First-principles data

[PET-MAD-S 1.6 (machine-learned potential)] AuLi8 (I4/mmm, no. 139) (remark: without LO-TO splitting): ω_max(Γ) = 371 1/cm